Crystal  Symmetry  Case  Theory  Result
tetragonal Sr₃MnO₅  I4/mcm  -  r2SCAN+U  V/N 15 A^3/atom
orthorhombic La₂InGaTe₅  Cmc2₁  -  r2SCAN+rVV10  Te-5s N(E_F) per eV per Te atom 0.004; Te-5p N(E_F) per eV per Te atom 0.077
rhombohedral ScRu₂RhGa₄  R3̄m  -  r2SCAN  λ_dip (reflectance) 580 nm; reflectance at the dip minimum 49 %
monoclinic AgAu₃Ga  P2₁/m  -  r2SCAN  gallium 4p occupation number per atom 2.3; occupied Ga 4p band center relative to the Fermi level -4.47 eV
monoclinic Ag₃SnTe₂  C2/m  -  r2SCAN+rVV10  V/N 27 A^3/atom
C14H14Mn2N2O16P2  P-1  -  r2SCAN+rVV10  mean atoms-in-molecules (AIM) basin volume for N 13.5 Å3; mean atoms-in-molecules (AIM) basin volume for H 3.6 Å3; mean atoms-in-molecules (AIM) basin volume for Mn 10.2 Å3; mean atoms-in-molecules (AIM) basin volume for C 8.8 Å3; mean atoms-in-molecules (AIM) basin volume for P 2.8 Å3; mean atoms-in-molecules (AIM) basin volume for O 16.2 Å3
cubic Ni₄AgIn  F4̄3m  -  r2SCAN  absorption cross section per unit volume of a small sphere in water from 400 to 700 nm 23 μm²/μm³; absorption cross section per unit volume of a small sphere in water from 700 to 1350 nm 4.5 μm²/μm³
V2GaC  R3m  -  r2SCAN  absorption cross section per unit volume of a small sphere in water from 400 to 700 nm 11 μm²/μm³; absorption cross section per unit volume of a small sphere in water from 700 to 1350 nm 5.2 μm²/μm³
tetragonal La₄Pd₃Bi₈  P4̄m2  -  r2SCAN+rVV10  interband part of Im ε(ω) at a photon energy of 0.5 eV 89; interband part of Im ε(ω) at a photon energy of 0.75 eV 44; interband part of Im ε(ω) at a photon energy of 1 eV 29; interband part of Im ε(ω) at a photon energy of 1.25 eV 16; interband part of Im ε(ω) at a photon energy of 1.5 eV 10; interband part of Im ε(ω) at a photon energy of 2 eV 10
Ca2La3Sb3  P63/mcm  121Sb Mössbauer spectrum  r2SCAN+rVV10  Sb isomer shift relative to InSb 1.28 mm/s; Sb quadrupole interaction eQV_zz 3.94 mm/s; electric field gradient V_zz at Sb -8.99 ×10²¹ V/m²; quadrupole asymmetry parameter for antimony 0.64
orthorhombic CaLaON  Pmma  -  r2SCAN shifted to the HSE06 gap  RI at 589 nm (along a) 2.17; n (E ∥ b, λ = 589 nm) 2.52; refractive index along the c axis at 589 nm 2.21
monoclinic Rb₂Pd₂NpTe₄  C2/m  -  r2SCAN+rVV10  V/N 31 A^3/atom